First-principles data

According to transition-state theory on HSE06-D3(BJ)//r2SCAN+rVV10, (dimethylamino)trimethylsilane adsorbed on amorphous SiO2 with 4.1 Si-CH3 groups/nm² (surface cell area 1.45 nm²) (remark: not checked against measurements; one patch of a glass that a learned potential made; the slab may have a lower form) has an activation energy of non-dissociative desorption at 250 °C (Arrhenius) of 0.61 eV, a common logarithm of k_des in s⁻¹ for the molecularly adsorbed species leaving intact at 150 °C of 9.9, a common logarithm of k_des in s⁻¹ for the molecularly adsorbed species leaving intact at 250 °C of 11.3, a common logarithm of k_des in s⁻¹ for the molecularly adsorbed species leaving intact at 350 °C of 12.3 and a common logarithm of k_des in s⁻¹ for the molecularly adsorbed species leaving intact at 450 °C of 12.9. At the transition-state theory on r2SCAN+rVV10 level, MoCl5 adsorbed on a full inhibitor layer of methanesulfonic acid (bound by MeSO3H + OH* → CH3SO3* + H2O; 3.6 per nm²), less one molecule per cell, on amorphous Al2O3 with 7.2 OH/nm² (surface cell area 1.11 nm²) (remark: not checked against measurements; one patch of a glass that a learned potential made; the adsorbed precursor has a lower state, perhaps behind a barrier; the slab has a lower form; with estimated vibrations) shows an activation energy of non-dissociative desorption at 400 °C (Arrhenius) of 1.12 eV, a log10 of the prefactor of molecular desorption in s⁻¹ at 400 °C of 17.4, a common logarithm of k_des in s⁻¹ for the molecularly adsorbed species leaving intact at 250 °C of 6.5, a common logarithm of k_des in s⁻¹ for the molecularly adsorbed species leaving intact at 400 °C of 9.0 and a common logarithm of k_des in s⁻¹ for the molecularly adsorbed species leaving intact at 550 °C of 10.5. At the transition-state theory on r2SCAN+rVV10 level, dimethylbis(methylcyclopentadienyl)hafnium adsorbed on a full inhibitor layer of aniline (bound by aniline → C6H6N* + ½ H2; 2.0 per nm²) on clean W(110) (surface cell area 1.48 nm²) (remark: not checked against measurements; with estimated vibrations) shows an activation energy of non-dissociative desorption at 250 °C (Arrhenius) of 1.01 eV, a log10 of the prefactor of molecular desorption in s⁻¹ at 250 °C of 18.4, a common logarithm of k_des in s⁻¹ for the molecularly adsorbed species leaving intact at 150 °C of 6.3, a common logarithm of k_des in s⁻¹ for the molecularly adsorbed species leaving intact at 250 °C of 8.6 and a common logarithm of k_des in s⁻¹ for the molecularly adsorbed species leaving intact at 350 °C of 10.2. According to transition-state theory on optB88-vdW//r2SCAN+rVV10, tricarbonyl(trimethylenemethane)ruthenium adsorbed on a full inhibitor layer of bis(dimethylamino)dimethylsilane (bound by SiMe2(NMe2)2 + H* → SiC4H12N* + C2H7N; 2.0 per nm²), less one molecule per cell, on β-Si3N4(0001) with mixed OH/NH termination (6.0 and 6.0 groups per nm², respectively) (surface cell area 1.50 nm²) (remark: not checked against measurements; the slab has a lower form; with estimated vibrations) has an activation energy of non-dissociative desorption at 250 °C (Arrhenius) of 0.81 eV, a common logarithm of k_des in s⁻¹ for the molecularly adsorbed species leaving intact at 150 °C of 7.9, a common logarithm of k_des in s⁻¹ for the molecularly adsorbed species leaving intact at 250 °C of 9.8 and a common logarithm of k_des in s⁻¹ for the molecularly adsorbed species leaving intact at 350 °C of 11.0. According to transition-state theory on optB88-vdW//r2SCAN+rVV10, bis(cyclopentadienyl)dimethylhafnium adsorbed on clean Ru(0001) (surface cell area 1.01 nm²) (remark: not checked against measurements) has an activation energy of non-dissociative desorption at 250 °C (Arrhenius) of 1.47 eV, a common logarithm of k_des in s⁻¹ for the molecularly adsorbed species leaving intact at 150 °C of 0.3, a common logarithm of k_des in s⁻¹ for the molecularly adsorbed species leaving intact at 250 °C of 3.7, a common logarithm of k_des in s⁻¹ for the molecularly adsorbed species leaving intact at 350 °C of 5.9 and a common logarithm of k_des in s⁻¹ for the molecularly adsorbed species leaving intact at 450 °C of 7.5. According to transition-state theory on ωB97M-V//r2SCAN+rVV10, (dimethylamino)trimethylsilane adsorbed on amorphous HfO2 with 6.7 OH/nm² (surface cell area 1.19 nm²) (remark: not checked against measurements; one patch of a glass that a learned potential made) has an activation energy of non-dissociative desorption at 250 °C (Arrhenius) of 1.18 eV, a common logarithm of k_des in s⁻¹ for the molecularly adsorbed species leaving intact at 150 °C of 5.3, a common logarithm of k_des in s⁻¹ for the molecularly adsorbed species leaving intact at 250 °C of 8.0, a common logarithm of k_des in s⁻¹ for the molecularly adsorbed species leaving intact at 350 °C of 9.8 and a common logarithm of k_des in s⁻¹ for the molecularly adsorbed species leaving intact at 450 °C of 11.1. According to transition-state theory on rev-vdW-DF2//r2SCAN+rVV10, MoOCl4 adsorbed on a full inhibitor layer of acetic acid (bound by AcOH → C2H3O* + O* + ½ H2; 3.9 per nm²) on clean Mo(110) (surface cell area 1.54 nm²) (remark: not checked against measurements; with estimated vibrations) has an activation energy of non-dissociative desorption at 400 °C (Arrhenius) of 1.47 eV, a common logarithm of k_des in s⁻¹ for the molecularly adsorbed species leaving intact at 250 °C of 3.4, a common logarithm of k_des in s⁻¹ for the molecularly adsorbed species leaving intact at 400 °C of 6.6 and a common logarithm of k_des in s⁻¹ for the molecularly adsorbed species leaving intact at 550 °C of 8.6.